First-principles data

Calculations on the splitting of adsorbed SiHCl into adsorbed SiCl and one hydrogen adatom on the silicon-terminated (210) face of TiSi (axis lengths b < c < a) with optB88-vdW//rev-vdW-DF2 (remark: the same calculation in rev-vdW-DF2 missed its lab check) yield an activation energy (Ea) relative to the adsorbed reactant state of 0.74 eV.
With HSE06-D3(BJ)//r2SCAN+rVV10, we obtain for the reaction MoOF4 → MoOF3* + F* on amorphous WO3 with 4.1 OH per nm² (a model of tungsten's native oxide) (1.46 nm² cell) (remark: r2SCAN+rVV10 missed its lab check on barriers; one patch of a glass that a learned potential made; other bonds change too) an energy barrier with respect to the adsorbed state of 0.46 eV and a transition-state level, with the zero of energy at the separated reactants of -0.54 eV.
Calculations on cobalt segregated at the Cu(001)∥TiN(001) coincidence interface (one solute per 0.83 nm² of interface, lattice-matched at 13:9 surface cells with a 33.7° twist, mismatch strain of 1.5% and 1.5% taken up by TiN) with r²SCAN (remark: this method missed its lab check; an idealized interface, with no sites tried inside the TiN) yield a Δ(2γ_int) per solute atom in the Rice-Wang model, solute on the TiN fracture surface (negative = embrittling) of 2.43 eV and a ΔW_sep (solute on the TiN fracture surface) of 0.47 J/m².
With HSE06 on r2SCAN geometries, we obtain for a Zn atom (bonded to 4 O; 3.55 Å from the defect) at interstitial H (charge +1; as a hydroxyl; nearest metals Zn at 2.4 Å, In at 2.5 Å, Zn at 2.8 Å, Zn at 2.9 Å and Ga at 3.2 Å) in amorphous InGaZnO4 of low density (4.75 g/cm³) (remark: such values missed their lab check; a learned potential made the glass; includes a lasting rearrangement of the glass) an electric quadrupole interaction constant C_Q(⁶⁷Zn) of 37.9 MHz.